Calculated properties

amorphous SiO<sub>2</sub> with 4.1 OH per 100 Å² of surface, pentakis(dimethylamido)tantalum adsorbed, slab cell with a surface area of 1.45 nm²
functional: r2SCAN+rVV10
remark: not checked against measurements; one patch of a glass that a learned potential made; the slab has a lower form
molecular adsorption energy (negative if bound): -1.24 eV